| crystal | symmetry | system | method | remark | result |
|---|---|---|---|---|---|
| HfC | Fm-3m | Ti migration by the vacancy mechanism, on Hf's site, paired with a vacancy of Hf | PBEsol on r²SCAN geometries | not checked against measurements; a lower path may be missing; activation energies built on it missed their lab check | Em (3D) 5.74 eV; highest saddle-point energy for solute jumps, relative to the most stable solute–vacancy pair 5.74 eV |
| Ni3Si (trinickel silicide) | Pm-3m | Sn hopping between interstitial positions | optB86b-vdW on r²SCAN geometries | not checked against measurements; a lower, disordered structure isn't counted | Em (3D) 1.69 eV; transition-state solution energy of Sn, highest saddle, vs. elemental bulk Sn 6.46 eV |
| in-plane migration of the O interstitial along the Σ3 (111)[1-10] symmetric tilt boundary of CsCl-structure IrAl | - | - | RPBE | not checked against measurements; some host atoms leave their sites in the lowest form | ΔEm ([1-10]) 0.69 eV; ΔEm ([11-2]) 0.69 eV; lowest-direction migration energy relative to bulk 0.44 eV; migration barrier in the easiest direction minus the bulk's, plus the segregation energy -1.75 eV |
| Ti3SiC2 (titanium carbosilicide) | P63/mmc | Ge hopping between interstitial positions | optB86b-vdW on r²SCAN geometries | not checked against measurements | migration barrier within the (001) plane 0.59 eV; Em (3D), upper bound 9.28 eV; transition-state solution energy of Ge, highest saddle, vs. elemental bulk Ge 1.69 eV |
| diffusion of the interstitial O along the coincidence interface of tetragonal WSi2(110) with Si-terminated 3C-SiC(111) | - | matched at 4:9 surface cells, rotated by 0.2°, SiC strained by -1.7% and -2.5% | RPBE | the same calculation in r2SCAN missed its lab check; an idealized interface | ΔEm ([-111]) 1.97 eV; migration energy barrier for the in-plane direction perpendicular to [-111] 1.97 eV; lowest-direction migration energy relative to bulk 1.10 eV; migration barrier in the easiest direction minus the bulk's, plus the segregation energy -2.99 eV |
| W | Im-3m | Ir migration by the vacancy mechanism, on W's site, paired with a vacancy of W | RPBE on r²SCAN geometries | not checked against measurements | Em (3D) 1.61 eV; highest saddle-point energy for solute jumps, relative to the most stable solute–vacancy pair 1.13 eV; Eb(solute–vacancy), with Eb > 0 for attraction 0.70 eV |
| ScAl | Pm-3m | vacancy-assisted vanadium migration, substituting for Al, as a complex with a vacant Al site | PBEsol on r²SCAN geometries | not checked against measurements; the whole cell distorts, so it may depend on the cell's size; an upper bound; activation energies built on it missed their lab check | Em (3D) 2.72 eV; highest saddle-point energy for solute jumps, relative to the most stable solute–vacancy pair 1.96 eV |
| MoSi2 | I4/mmm | Re migration by the interstitial mechanism | RPBE on r²SCAN geometries | not checked against measurements | migration barrier within the (001) plane 1.28 eV; Em (3D) 2.02 eV; ΔE (true interstitial − most stable form, on a host atom's site) 0.08 eV; Em for the direct interstitial mechanism, solute never residing on a host site 1.19 eV |
| diffusion of the pair of substitutional S and a vacancy on Co sites along the Σ11 (113)[1-10] symmetric tilt grain boundary in fluorite CoSi2 | - | - | r2SCAN meta-GGA | not checked against measurements; a path might leave an antisite behind; not relaxed in its magnetic state; a lower path may exist | ΔEm ([33-2]) 4.70 eV; lowest-direction migration energy relative to bulk 1.88 eV; migration barrier in the easiest direction minus the bulk's, plus the segregation energy -0.65 eV |
| TiC (titanium(IV) carbide) | Fm-3m | Ir hopping between interstitial positions | PBEsol on r²SCAN geometries | not checked against measurements | Em (3D) 1.66 eV; transition-state solution energy of Ir, highest saddle, vs. elemental bulk Ir 9.32 eV |
| GaP (gallium monophosphide) | - | P-vacancy-assisted migration of P-site As, path: the lowest for long-range travel, charge -1 | DFT (PBEsol) | not checked against measurements | migration energy 2.27 eV |
| TaB2 (tantalum diboride) | P6/mmm | vacancy-assisted Zn migration, substituting for Ta, as a complex with a vacant Ta site | RPBE on r²SCAN geometries | not checked against measurements; an upper bound; activation energies built on it missed their lab check | migration barrier within the (001) plane 5.13 eV; Em (3D), upper bound 7.36 eV; highest saddle-point energy for solute jumps, relative to the most stable solute–vacancy pair 0.07 eV |